| Compound | System | Theory | Remark | Result |
|---|---|---|---|---|
| Ge(111) terminated with one H per outermost Ge atom | etch step (*Ge)2GeI2 + I2(g) → (*Ge)GeI3 + *GeI (I2 breaking the Ge-Ge back bond; once the site has reacted with 1 HI), cell area 1.25 nm² | r2SCAN+rVV10 | - | zero-point correction to the adsorption energy before reaction 0.01 eV |
| amorphous Si3N4 with F and NH surface densities of 4.3 and 4.3 nm⁻², respectively | etch step (*N)SiF3 + CF4(g) → *N(CF3) + SiF4(g) (CF4 breaking the last Si-N back bond; once the site has reacted with 2 HF), at the Si atom initially coordinated to three F at 1.57, 1.58 and 1.58 Å and one N at 1.67 Å, breaking the 1.67 Å bond, 1.16 nm² supercell | r2SCAN+rVV10 | one patch of a glass that a learned potential made; one site of one small amorphous model; the surface is metastable, as it has a lower form | zero-point correction to the adsorption energy before reaction 0.01 eV |
| bare (110) surface of InAs | etch step *InCl + HCl(g) → *InCl-Cl + H (on 1 As), where Cl is shared with In (HCl splitting its H-Cl bond; once the site has reacted with 1 HCl), in-plane cell area of 1.57 nm² | r2SCAN+rVV10 | - | zero-point correction to the adsorption energy before reaction 0.02 eV; zero-point correction to the reaction energy (from the separated reactants to the product) 0.05 eV |
| amorphous form of HfF4 | ligand transfer F* + In(CH3)3 → CH3* + InF(CH3)2, which hands CH3 to a top Hf atom (originally bonded to 6 F), cell area 1.39 nm² | r2SCAN+rVV10 | one site of one small amorphous model | zero-point correction to the adsorption energy before reaction 0.08 eV; zero-point correction to the reaction energy (from the separated reactants to the separated products) -0.02 eV |
| α-cristobalite SiO2(101) with 4.9 NH2 per nm² | etch step (*O)3Si(NH2) + HF(g) → (*O)2SiF(NH2) + *OH (HF breaking the Si-O back bond), 1.63 nm² cell | r2SCAN+rVV10 | the surface is metastable, as it has a lower form | zero-point correction to the adsorption energy before reaction 0.07 eV; zero-point correction to the reaction energy (from the separated reactants to the product) 0.12 eV |
| bare Si(111)-(2×2) with adatoms and rest atoms | etch step COF2(g) → COF (on 1 Si) + F (on 1 Si) (COF2 breaking its C-F bond), cell area 1.54 nm² | r2SCAN+rVV10 | - | zero-point correction to the adsorption energy before reaction 0.01 eV; zero-point correction to the reaction energy (from the separated reactants to the product) -0.01 eV |
| (100) LiF surface | ligand transfer F* + Zn(C2H5)2 → C2H5* + ZnF(C2H5), which hands C2H5 to a top Li atom (originally bonded to 5 F), cell area 1.18 nm² | r2SCAN+rVV10 | - | zero-point correction to the adsorption energy before reaction 0 eV; zero-point correction to the reaction energy (from the separated reactants to the separated products) -0.04 eV |
| hydroxylated monoclinic HfO2(-111), with 2.3 terminal OH and 2.3 bridging OH per nm² | reaction O-H* + PCl3 → O-PCl2* + HCl (first ligand exchange), 1.31 nm² cell | r2SCAN+rVV10 | - | zero-point correction to the adsorption energy before reaction 0.02 eV; zero-point correction to the reaction energy (from the separated reactants to the separated products) -0.10 eV |
| α-AlF3(01-12), six-coordinated site | ligand transfer F* + Zn(C2H5)2 → C2H5* + ZnF(C2H5), which hands C2H5 to a top Al atom (originally bonded to 6 F), cell area 1.92 nm² | r2SCAN+rVV10 | - | zero-point correction to the adsorption energy before reaction 0.03 eV; zero-point correction to the reaction energy (from the separated reactants to the separated products) 0.00 eV |
| bare GaAs(110) | etch step *GaF2 + HF(g) → *GaF2-F + H (on 1 As), where F is shared with Ga (HF splitting its H-F bond; once the site has reacted with 2 HF), 1.35 nm² cell | r2SCAN+rVV10 | - | zero-point correction to the adsorption energy before reaction 0.04 eV; zero-point correction to the reaction energy (from the separated reactants to the product) -0.01 eV |
| bare Al(111) surface | reaction CoCp2 → Co(C5H5)* + C5H5* (dissociative adsorption), surface supercell of 1.10 nm² | r2SCAN+rVV10 | - | zero-point correction to the adsorption energy before reaction 0.02 eV; zero-point correction to the reaction energy (from the separated reactants to the product) -0.01 eV |
| hydroxylated α-Al2O3(0001) surface bearing 5.1 terminal OH and 5.1 bridging OH per nm² | reaction O-H* + ZrCl4 → O-ZrCl3* + HCl (first ligand exchange), simulation cell of area 1.37 nm² | r2SCAN+rVV10 | includes a rearrangement of the surface; other bonds change too | zero-point correction to the adsorption energy before reaction 0.04 eV |
| clean (11-20) face of GaN | reaction Mg(C5H5)2(g) → MgC5H5* + C5H5* (dissociative adsorption; MgC5H5 goes to the Ga atom and C5H5 to the N atom) at two bonded surface atoms (bare Ga and bare N), surface supercell of 1.14 nm² | r2SCAN+rVV10 | - | zero-point correction to the adsorption energy before reaction 0.00 eV |
| AlN (10-10) facet with one Al–NH2 bond per top Al and one N–H bond per top N | reaction N-AlMeCl* + H → N-AlMe* + HCl (ligand's removal by a hydrogen atom; following N-H* + AlMe2Cl → N-AlMeCl* + CH4; the grafted Al is bonded to one N and one NH2 of the surface), simulation cell of area 0.93 nm² | r2SCAN+rVV10 | - | zero-point correction to the adsorption energy before reaction 0.00 eV; zero-point correction to the reaction energy (from the separated reactants to the separated products) 0.12 eV |